First-principles data

cubic boron arsenide, diffusion of the Zr_{B}-V_{B} complex, path: the lowest for long-range travel, charge -2 by GGA-PBEsol (remark: a rival form or path lies close; not checked against measurements) => minimum eigenvalue of ΔP_ij = P_ij(saddle) − ⟨P_ij(ground state)⟩, averaged over orientations, P being the elastic dipole tensor (positive for expansion) -19.1 eV, middle eigenvalue of ΔP = P_saddle − ⟨P_ground state⟩, with ⟨ ⟩ the average over orientations (positive for lattice expansion) 0.5 eV, largest principal value of the saddle-point elastic dipole tensor relative to the orientationally averaged ground-state dipole tensor (positive for lattice expansion) 16.0 eV
cubic Y2O3 [Ia-3], In migration by the interstitial mechanism, path: the lowest for long-range travel, charge +3 by HSE (remark: not checked against measurements) => minimum eigenvalue of ΔP_ij = P_ij(saddle) − ⟨P_ij(ground state)⟩, averaged over orientations, P being the elastic dipole tensor (positive for expansion) -6.4 eV, middle eigenvalue of ΔP = P_saddle − ⟨P_ground state⟩, with ⟨ ⟩ the average over orientations (positive for lattice expansion) 5.5 eV, largest principal value of the saddle-point elastic dipole tensor relative to the orientationally averaged ground-state dipole tensor (positive for lattice expansion) 18.4 eV
theta-aluminum oxide, S_{i} diffusion, path: the lowest for long-range travel along one line, charge -2 by r²SCAN (remark: not checked against measurements) => minimum eigenvalue of ΔP_ij = P_ij(saddle) − ⟨P_ij(ground state)⟩, averaged over orientations, P being the elastic dipole tensor (positive for expansion) -15.8 eV, middle eigenvalue of ΔP = P_saddle − ⟨P_ground state⟩, with ⟨ ⟩ the average over orientations (positive for lattice expansion) -0.3 eV, largest principal value of the saddle-point elastic dipole tensor relative to the orientationally averaged ground-state dipole tensor (positive for lattice expansion) 16.7 eV
zinc-blende indium phosphide [F-43m], Cr_{i} diffusion, path: the lowest for long-range travel, charge +1 by GGA-PBEsol (remark: the same calculation in r2SCAN missed its lab check) => minimum eigenvalue of ΔP_ij = P_ij(saddle) − ⟨P_ij(ground state)⟩, averaged over orientations, P being the elastic dipole tensor (positive for expansion) -1.6 eV, middle eigenvalue of ΔP = P_saddle − ⟨P_ground state⟩, with ⟨ ⟩ the average over orientations (positive for lattice expansion) 0.4 eV, largest principal value of the saddle-point elastic dipole tensor relative to the orientationally averaged ground-state dipole tensor (positive for lattice expansion) 0.6 eV
cubic Sc2O3 [Ia-3], Y migration by the vacancy mechanism, path: the lowest for long-range travel along one line, on Sc's site, paired with a vacancy of Sc, charge -3 by HSE (remark: a rival form or path lies close; not checked against measurements) => minimum eigenvalue of ΔP_ij = P_ij(saddle) − ⟨P_ij(ground state)⟩, averaged over orientations, P being the elastic dipole tensor (positive for expansion) -10.0 eV, middle eigenvalue of ΔP = P_saddle − ⟨P_ground state⟩, with ⟨ ⟩ the average over orientations (positive for lattice expansion) 0.8 eV, largest principal value of the saddle-point elastic dipole tensor relative to the orientationally averaged ground-state dipole tensor (positive for lattice expansion) 11.7 eV
zinc-blende aluminum arsenide [F-43m], Ru_{i} diffusion, path: the lowest for long-range travel, charge 0 by r²SCAN (remark: not checked against measurements) => minimum eigenvalue of ΔP_ij = P_ij(saddle) − ⟨P_ij(ground state)⟩, averaged over orientations, P being the elastic dipole tensor (positive for expansion) 2.0 eV, middle eigenvalue of ΔP = P_saddle − ⟨P_ground state⟩, with ⟨ ⟩ the average over orientations (positive for lattice expansion) 4.4 eV, largest principal value of the saddle-point elastic dipole tensor relative to the orientationally averaged ground-state dipole tensor (positive for lattice expansion) 5.5 eV
wurtzite BeO [P63mc], Ga migration by the interstitial mechanism, path: the lowest for long-range travel within one plane, charge +3 by HSE (remark: not checked against measurements) => minimum eigenvalue of ΔP_ij = P_ij(saddle) − ⟨P_ij(ground state)⟩, averaged over orientations, P being the elastic dipole tensor (positive for expansion) -0.1 eV, middle eigenvalue of ΔP = P_saddle − ⟨P_ground state⟩, with ⟨ ⟩ the average over orientations (positive for lattice expansion) 3.4 eV, largest principal value of the saddle-point elastic dipole tensor relative to the orientationally averaged ground-state dipole tensor (positive for lattice expansion) 6.5 eV
zirconium silicate (ZrSiO4) [I41/amd], Mn_{i} diffusion, path: the lowest for long-range travel along one line, charge 0 by HSE (remark: the supercell may bias an open shell's anisotropy; an unconfirmed saddle; not checked against measurements) => minimum eigenvalue of ΔP_ij = P_ij(saddle) − ⟨P_ij(ground state)⟩, averaged over orientations, P being the elastic dipole tensor (positive for expansion) -5.8 eV, middle eigenvalue of ΔP = P_saddle − ⟨P_ground state⟩, with ⟨ ⟩ the average over orientations (positive for lattice expansion) -0.9 eV, largest principal value of the saddle-point elastic dipole tensor relative to the orientationally averaged ground-state dipole tensor (positive for lattice expansion) 0.9 eV
alpha-quartz GeO2 [P3121], Al migration by the interstitial mechanism, path: the lowest for long-range travel, charge +1 by GGA-PBEsol (remark: not checked against measurements) => minimum eigenvalue of ΔP_ij = P_ij(saddle) − ⟨P_ij(ground state)⟩, averaged over orientations, P being the elastic dipole tensor (positive for expansion) -10.1 eV, middle eigenvalue of ΔP = P_saddle − ⟨P_ground state⟩, with ⟨ ⟩ the average over orientations (positive for lattice expansion) -6.9 eV, largest principal value of the saddle-point elastic dipole tensor relative to the orientationally averaged ground-state dipole tensor (positive for lattice expansion) -3.5 eV
alpha-calcium fluoride, diffusion of the Ni_{Ca}-V_{Ca} complex, path: the lowest for long-range travel, charge -2 by HSE (remark: a rival form or path lies close; the supercell may bias an open shell's anisotropy; not checked against measurements) => minimum eigenvalue of ΔP_ij = P_ij(saddle) − ⟨P_ij(ground state)⟩, averaged over orientations, P being the elastic dipole tensor (positive for expansion) -1.8 eV, middle eigenvalue of ΔP = P_saddle − ⟨P_ground state⟩, with ⟨ ⟩ the average over orientations (positive for lattice expansion) 7.5 eV, largest principal value of the saddle-point elastic dipole tensor relative to the orientationally averaged ground-state dipole tensor (positive for lattice expansion) 14.2 eV